Calculated properties

ZrWTi₂ in Fm-3m, No. 225 was studied in DFT-PBEsol, where its volume per atom equals 17.0 Å³/atom.